rev-vdW-DF2 gives Sb_Ru in Ru(10-10) (site depth 3.0 Å) a Sb z-coordinate relative to the top atoms of the clean slab (positive towards vacuum) of -3.01 angstrom, a Sb off-centering distance of 0.01 angstrom, a closest antimony–ruthenium contact distance of 2.71 angstrom, a Sb Bader charge of 0.53 e and a largest atomic displacement in the host lattice of 0.11 angstrom.